Simulation summary

Formula, Symmetry, Case, Theory, Result
GePbS3, "P21/c, no. 14", P(S) center, "r2SCAN+rVV10, against HSE06's band edges", depth of the deepest CTL from the closest band edge 0.86 eV; depth of the donor charge transition level from the CBM 2.70 eV; dopant acceptor ionisation energy (E_a − E_v) 0.86 eV
AgCl6Rb2Rh, "P-3m1, no. 164", H(i) center, "r2SCAN+rVV10, against HSE06's band edges", depth of the deepest CTL from the closest band edge 1.32 eV; depth of the donor charge transition level from the CBM 1.45 eV; acceptor level position above E_v 1.32 eV